Computed values

| crystal | symmetry | system | lab value | functional | remark | result |
|---|---|---|---|---|---|---|
| trigonal TaNbCr2C2 | P3m1, No. 156 | - | - | PET-OMat-S (machine-learned potential) | - | elastic constant C44 67.37 GPa; highest zone-center phonon frequency of the computed cell 636.6 cm^-1; ν_VRH 0.309; polycrystalline longitudinal elastic wave velocity vl 6.212 km/s; aggregate shear-wave velocity VS 3.266 km/s; Debye temperature derived from elastic moduli 475.0 K |
| OsN2 | Pnnm | - | - | r2SCAN meta-GGA | - | Debye temperature derived from elastic moduli 674.2 K |
| Ag2BrI | - | nanosheet | - | rev-vdW-DF2 | - | E_f -0.4 eV atom⁻¹ |
| MoO2 | R3m | - | - | r2SCAN+rVV10 | - | median of the optical transition energies 4.278 eV |
| PdAuSn8 | C222 | 1 + 1 superlattice | - | HSE06 hybrid DFT | - | electronic density of states near the Fermi level (within about 0.4 eV) 0.329 states/eV per atom |
| orthorhombic Ni2Pd3Au | Cmmm, No. 65 | - | - | PET-OMat-S (machine-learned potential) | - | polycrystalline shear modulus in the Voigt-Reuss-Hill approximation 49.84 GPa; isotropic Young's modulus in the Voigt–Reuss–Hill (VRH) scheme 135.9 GPa; highest zone-center phonon frequency of the computed cell 209.4 cm^-1; ν_VRH 0.364; polycrystalline longitudinal elastic wave velocity vl 4.368 km/s; aggregate shear-wave velocity VS 2.022 km/s |
| tetragonal Cu2AlGaTe4 | I-4, No. 82 | 1/1 superlattice | - | HSE06 hybrid DFT | - | E_f -0.5 eV atom⁻¹ |
| orthorhombic TiSnS4 | Imma, No. 74 | 1/1 superlattice | - | PET-OMat-S (machine-learned potential) | - | B0 40 GPa |
| orthorhombic MnCo2 | Fmmm, No. 69 | - | - | SCAN | - | electronic density of states near the Fermi level (within about 0.4 eV) 0.764 states/eV per atom; spin polarisation near the Fermi level -19.21 %; maximum local spin moment 2.802 μ_B |
| orthorhombic VPdPt | Pmmm, No. 47 | 1/1 superlattice | - | r2SCAN meta-GGA | - | electronic density of states near the Fermi level (within about 0.4 eV) 0.731 states/eV per atom; polycrystalline shear modulus in the Voigt-Reuss-Hill approximation 100.6 GPa; isotropic Young's modulus in the Voigt–Reuss–Hill (VRH) scheme 265.1 GPa; ν_VRH 0.317; polycrystalline longitudinal elastic wave velocity vl 5.240 km/s; aggregate shear-wave velocity VS 2.710 km/s |
| monoclinic InBiV2O8 | P2/c, No. 13 | 2/2 superlattice | - | sX-LDA | - | calculated energy band gap 2.5 eV |
| K2AgF5 | P4/mmm | - | - | PET-MAD-S 1.6 (machine-learned potential) | - | B0 24 GPa |
| tetragonal MnFeNi4GaSi | P4/mmm, No. 123 | 1/1 superlattice | - | mBEEF | - | net spin moment 1.1 Bohr magnetons per atom |
| tetragonal AgGaS2 | P-4m2, No. 115 | - | AgGaS2 (I-42d): bulk modulus 60 GPa (isothermal, static compression) | HSE06 hybrid DFT | - | B0 65 GPa |
| VSe2H | - | sheet, two layers, parallel, Se over V | - | DFT-LDA | - | calculated smallest direct gap 1.697 eV |
| hexagonal NaLaNiCuAs2 | P-6m2, No. 187 | 2/2 superlattice | - | SevenNet-l3i5 (machine-learned potential) | - | B0 44 GPa |
| orthorhombic BaCuSi2 | Cmcm, No. 63 | - | - | HSE06 hybrid DFT | - | electronic density of states near the Fermi level (within about 0.4 eV) 0.342 states/eV per atom |
| tetragonal CuRuAl2 | P4/mmm, No. 123 | 1/1 superlattice | - | HSE06 hybrid DFT | doubtful: it includes the strain energy of another functional's geometry | E_f -0.7 eV atom⁻¹ |
| Ru2BC | P-6m2 | 1 + 1 superlattice | - | MACE-MPA-0 (machine-learned potential) | - | elastic constant C44 105.9 GPa; ν_VRH 0.337; polycrystalline longitudinal elastic wave velocity vl 7.897 km/s; aggregate shear-wave velocity VS 3.919 km/s; Debye temperature derived from elastic moduli 609.9 K |
| hexagonal NbMoRu2Co2 | P-6m2, No. 187 | 1/1 superlattice | - | LAK | - | calculated energy band gap 0.0 eV |
| Sb2SSe2 | - | nanosheet, bilayer, 180° twist, Se on top of Se | - | r2SCAN+D3(BJ) | - | electron affinity (EA) 4.8 eV |
| hexagonal CuNi | P-6m2, No. 187 | 3/3 superlattice | - | EAM (force field) | - | atomic volume 11 Å3/atom |
| monoclinic Pd2NiPtSi2 | P21/m, No. 11 | 2/2 superlattice | - | N12 | - | atomic volume 14 Å3/atom |
| MgSc2O | R-3m | - | - | DFT (PBEsol) | - | electronic density of states near the Fermi level (within about 0.4 eV) 0.605 states/eV per atom; polycrystalline shear modulus in the Voigt-Reuss-Hill approximation 42.08 GPa; isotropic Young's modulus in the Voigt–Reuss–Hill (VRH) scheme 107.5 GPa; elastic constant C11 179.9 GPa; elastic constant C12 33.55 GPa; elastic constant C13 37.63 GPa |
| tetragonal Sc2NiPd | P4/mmm, No. 123 | 4/4 superlattice | - | DFT (PBEsol) | - | electronic density of states near the Fermi level (within about 0.4 eV) 0.719 states/eV per atom |
| trigonal NbPtSe3Te | P3m1, No. 156 | - | - | HSE06+D3(BJ) | - | electronic density of states near the Fermi level (within about 0.4 eV) 0.288 states/eV per atom |
| CsHTe | P21/m | - | - | r2SCAN+D3(BJ)-ATM | - | E_f -0.7 eV atom⁻¹ |
| orthorhombic TiNb | Pmmn, No. 59 | - | - | HISS | - | calculated energy band gap 0.0 eV |
| cubic BaScN3 | Pm-3m, No. 221 | - | - | DFT (PBEsol) | - | calculated energy band gap 0.0 eV |
| hexagonal CrMoP2 | P-6m2, No. 187 | 2/2 superlattice | - | HSEsol | - | Debye temperature derived from elastic moduli 717.3 K |
| cubic Pt6SnPb | Fm-3m, No. 225 | 1/1 superlattice | - | DFT (PBEsol) | - | atomic volume 16 Å3/atom |
| tetragonal LaYAl2O6 | P4/mmm, No. 123 | 1/1 superlattice | - | HSE06 hybrid DFT | - | ρ 6.062 g/cm^3; average nearest-neighbor distance 2.006 angstrom; lattice constant a 3.727 angstrom; lattice parameter c 7.451 angstrom; mean bond length at the La site for 12-fold coordination 2.660 angstrom; mean bond length at the Y site for 12-fold coordination 2.610 angstrom |